CrCu8 in I4/mmm was studied in HSEsol, where its net magnetic moment equals 0.5 μB per atom.

Within HSE06, P substituting for N (next to 1 Al, 4 Sc and 1 Y) in YSc2AlN4 in Cmmm (1 in 16) is found to have a theoretical widest gap near the Fermi level of 0.824 eV and a theoretical gap between filled and empty levels of 0.824 eV.

Hg2Zn4STe5 in P1 was studied in HSE06, where its theoretical widest gap near the Fermi level equals 1.070 eV and its theoretical gap between filled and empty levels equals 1.070 eV.

Within r2SCAN, a neutral Li-on-Th antisite in Li2ThTl2S4 in C2/m (36 atoms/cell) (remark: doubtful: the moment doesn't fit the electron count, so bands are partly filled on this k-mesh) is found to have a net spin moment of the cell of 0.778 μB and a largest spin moment on one atom of 0.079 μB.